V_O–2F complex near the interface of a-Al2O3 on a-InGaZnO4, 1.6 Å from interface 2 on the amorphous InGaZnO4 side; HISS (remark: one site in one model; shallow levels aren't counted); charge state stable throughout the band gap of amorphous InGaZnO4 0.00 e
an O vacancy near the interface of amorphous SiO2 on amorphous InGaZnO4, 4.3 Å into the amorphous SiO2 from interface 2, at a site bonded to 2 Si; HSE06 (remark: one site in one model; shallow levels aren't counted; includes a wider rearrangement of the stack); charge state stable throughout the band gap of amorphous InGaZnO4 2 e